Hf5Re3Hg3 [P4/mmm] was studied in DFT (r2SCAN), where its magnetic moment equals 0.00 μB/atom. Hf2NiGe2PS [P4/nmm] was studied in DFT (r2SCAN), where its magnetic moment equals 0.00 μB/atom. NaBi3O3SICl [Pmma] was studied in r2SCAN+rVV10, where its magnetic moment equals 0.00 μB/atom. Within DFT (r2SCAN), Ba8MgSc3Nb4O24 [Pm-3m] (remark: the magnetic order is undecided) is found to have a magnetic moment of 0.02 μB/atom. La11TcTe11S6I [Cm] was studied in r2SCANh (remark: the magnetic order is undecided), where its magnetic moment equals 0.03 μB/atom. In3Mo2S7 [P-6] was studied in optB86b-vdW, where its magnetic moment equals 0.00 μB/atom. Within DFT (r2SCAN), Hf2Nb3AlSi2As [Pnma] is found to have a magnetic moment of 0.00 μB/atom. Within r2SCANh, Cu24As7PoS31I [Cm] is found to have a magnetic moment of 0.00 μB/atom. Within DFT (r2SCAN), RhIrGe [Pnma] is found to have a magnetic moment of 0.00 μB/atom. Within DFT (r2SCAN), La4Cu3Ge2O6 [P-3m1] is found to have a magnetic moment of 0.00 μB/atom. BaNiPdGe2 [I-4m2] was studied in revTPSS, where its magnetic moment equals 0.00 μB/atom. Within DFT (r2SCAN), Sc3SiS2 [Immm] is found to have a magnetic moment of 0.00 μB/atom. Within r2SCAN+D4, SbTe5 [P-3m1] is found to have a magnetic moment of 0.00 μB/atom. Within hybrid DFT (HSE06), CaV4O9 [P4/n] is found to have a magnetic moment of 0.00 μB/atom. Within HSEsol, pyrite-type CdS2 [Pa-3] is found to have a magnetic moment of 0.00 μB/atom. Ga2Al7 [R-3m] was studied in DFT (r2SCAN), where its magnetic moment equals 0.00 μB/atom. Within r2SCAN+U, NiTi11O24 [Pmmm] is found to have a magnetic moment of 0.00 μB/atom. Mg4ZnO5 [Cmcm] was studied in hybrid DFT (HSE06), where its magnetic moment equals 0.00 μB/atom. Li2Zn3Sn2S8 [P-4] was studied in DFT (r2SCAN), where its magnetic moment equals 0.00 μB/atom. K5Pt2Au(HSO3)2(SO3)2Cl4 [P1] was studied in DFT (r2SCAN), where its magnetic moment equals 0.00 μB/atom. Within DFT (r2SCAN), MoTeO6 [R-3] is found to have a magnetic moment of 0.00 μB/atom. Within DFT (r2SCAN), La2Cu2Te3Se [P-1] is found to have a magnetic moment of 0.00 μB/atom. Within r2SCAN+rVV10, CsPt2Te3 [Pmmn] is found to have a magnetic moment of 0.00 μB/atom. Mn6Si2B [P-62m] was studied in DFT (r2SCAN), where its magnetic moment equals 1.97 μB/atom.